First-principles data

Calculations on Fe4NiGa2 (space group R-3m) (+1.5% biaxial strain in the (0001) plane, other dimensions held) with DFT-PBEsol yield a mean distance to the nearest neighbour of 2.438 Å, a shortest distance from Fe to its first shell of neighbours of 2.361 Å and a longest distance from Fe to its first shell of neighbours of 2.924 Å. With SevenNet-0 (machine-learned potential), we obtain for La4IrO7 (space group C2/m) (-1.5% uniaxial strain along [010]) an energy relative to the unstrained cell of 1.547 meV/atom and a uniaxial stress, positive in tension of -2.126 GPa.